Formula, Symmetry, System, Method, Remark, Result, measured
Ag2ZnGeS4, "Pc, #7", -, PET-OMAD-S+D3(BJ) (machine-learned potential), -, lowest optical-branch frequency at the BZ center (negative for an imaginary mode) 30.65 cm-1, -
BaB2ZrS3O3, "P1, #1", -, MACE-MPA-0 (machine-learned potential), -, formation energy from the elements -2.1 eV per atom, -
Ga3PAsBi, "Imm2, #44", -, DFT (PBEsol), -, volume 24 A^3/atom, -
ScRhAu2, P4/mmm, +1.5% uniaxial strain along [110], r2SCAN meta-GGA, -, average lateral strain -0.587 %, -
HfPbSi2CGe3, "Cm, #8", -, r2SCAN meta-GGA, -, mean distance between the lead site and the 2 closest atoms 2.362 angstrom, -
TiCu, P21/m, on the lattice of TiPt, PBEsol+DMFT, -, highest long-lived on-site d-electron moment in the paramagnetic (PM) phase 0.413 μB; maximum equal-time d-shell moment 1.724 μB; QP mass enhancement 1.358, -
Mg3Au2Cu, "Cmmm, #65", -, DFT (PBEsol), -, volume 17 A^3/atom, -
NaNbS3, "R-3, #148", -, DFT-LDA, -, computed direct band gap 1.320 eV, -
Zn2GaNO2, "Cmc21, #36", -, sX-LDA, -, computed direct band gap 2.502 eV, -
CaLaSe2, P4/mmm, -, HSE06 hybrid DFT, -, D(E) averaged from about 0.2 eV below to about 0.2 eV above E_F 0.258 states/eV per atom; average Fermi velocity 9.498 10⁵ m/s, -
LiInTe2, "P-3m1, #164", under 4 GPa pressure, PBE0+SOC, -, computed bandgap 1.2 eV, "LiInTe2 (tetragonal, I-42d) at ambient pressure: band gap 1.5 eV (direct)"
PtAu2, "P-3m1, #164", -, CHGNet 0.3.0 (machine-learned potential), -, lowest optical-branch frequency at the BZ center (negative for an imaginary mode) 22.56 cm-1, -
FeP4, "C2221, #20", -, r2SCAN meta-GGA, -, lowest optical-branch frequency at the BZ center (negative for an imaginary mode) 175.9 cm-1, -
BeCdZnS3, "Cm, #8", -, PET-OMAD-S (machine-learned potential), -, volume 19 A^3/atom, -
Mg3Ca, "Fm-3m, #225", -, DFT-LDA, -, volume 24 A^3/atom, -
BaHfP2O8, C2/m, -, WC, doubtful: it includes the strain energy of another functional's geometry, formation energy from the elements -2.9 eV per atom, -